DFT results

At the r2SCAN level, monoclinic Ag2 B2 S1 Se1 Te2 [C2] (remark: doubtful: the cell and its end members may not have kept one structure) shows a formation energy referenced to the C2 phases of Ag2B2S3Se and Ag2B2Te3Se of 3.625 meV atom⁻¹.

According to r2SCAN, monoclinic Ag2 B2 S2 Se1 Te1 [C2] (remark: doubtful: the cell and its end members may not have kept one structure) has a formation energy referenced to the C2 phases of Ag2B2S3Se and Ag2B2Te3Se of 0.997 meV atom⁻¹.